Calculated properties

With r2SCAN+rVV10, we obtain for triclinic Cs$_4$Fe$_2$S$_5$ (space group P-1) a heat of formation of -1.2 eV/atom.
Calculations on TlCdI3 (space group Pnma) with PBE yield a heat of formation of -0.6 eV/atom.
Calculations on monoclinic rubidium hydrosulfide (space group P2$_1$/m) with r2SCAN yield a heat of formation of -0.9 eV/atom. Experiment gives RbSH (R-3m) a formation enthalpy of -62.4 kcal/mol (298 K).
Calculations on monoclinic CuPaO$_3$ (space group C2/m) with r2SCAN yield a heat of formation of -2.7 eV/atom.
Calculations on tetragonal LuYCr$_2$O$_8$ (space group I-4m2) with r2SCAN+U yield a heat of formation of -2.8 eV/atom.
Calculations on cubic Zr$_3$SnH (space group Pm-3m) with r2SCAN yield a heat of formation of -0.5 eV/atom.
Calculations on cubic Tl$_3$NbTe$_4$ (space group I-43m) with r2SCAN+rVV10 yield a heat of formation of -0.4 eV/atom.
Calculations on tetragonal LiZn$_4$P$_3$ (space group I-4m2) with r2SCAN+rVV10 yield a heat of formation of -0.3 eV/atom.